First-principles data

silanol-terminated SiO2(101) in the α-cristobalite structure, αOH = 4.9 OH/nm² (single silanols only), reaction O-V(NEtMe)3* → O-V(NEtMe)(NMeCHMe)* + HNEtMe (hydrogen transfer between ligands; following O-H* + V(NEtMe)4 → O-V(NEtMe)3* + HNEtMe; the grafted V is bonded to one O of the surface), 1.63 nm² surface cell by transition-state theory on rev-vdW-DF2//r2SCAN+rVV10 (remark: not checked against measurements) → log10 of the rate constant of crossing the barrier in s⁻¹ (100 °C) -8.1, log10 of the rate constant of crossing the barrier in s⁻¹ (200 °C) -3.8, log10 of the rate constant of crossing the barrier in s⁻¹ (300 °C) -0.9, log10 of the rate constant of crossing the barrier in s⁻¹ (400 °C) 1.1